Simulation summary

Mg$_{3}$RhIr$_{2}$In$_{3}$ in P$\bar{6}$2m, No. 189 / r2SCAN meta-GGA / reflectance (450 nm): 50 % / reflectance (550 nm): 54 % / reflectance (633 nm): 53 % / reflectance (650 nm): 53 %